Computed values

1. wurtzite AlN in P63mc, Ge on Al's site next to Zn on Al's site, charge 0, atom: Zn with 4 N at 2.00 to 2.06 Å, part of the defect: r²SCAN ground-state Bader charge of Zn 1.08 e
2. P at the Cu(111)/Ti(0001) coincidence interface, minimum-energy site, one solute / 0.66 nm², 4:3 surface supercell match, θ = 30°, Ti strains -0.6% and -0.6%: r²SCAN (remark: an idealized interface, with no sites tried inside the Ti) nearest Cu neighbour distance from the P solute 2.34 Å, nearest Ti neighbour distance from the P solute 2.64 Å, V<sub>Vor</sub>(P solute) 12.0 Å^3
3. wurtzite gallium mononitride, F–Mg defect pair (FN–MgGa), charge 0, spin 1/2, about C1 symmetry, nucleus: Ga with 4 N at 1.94 to 1.95 Å, 3.14 Å from the atom with the most spin: r2SCAN on HSE06 geometries (remark: this charge is never the stable one) C<sub>Q</sub>(⁶⁹Ga) 2.44 MHz, Voronoi spin population of the atom 0.010 electrons
4. the reaction Al(CH3)2* → Al(CH3)* + CH3* on Al/Ru-terminated RuAl(110): RPBE//rev-vdW-DF2 (remark: this method puts whole depositions too far uphill) reaction energy for separately adsorbed reactants and products -0.13 eV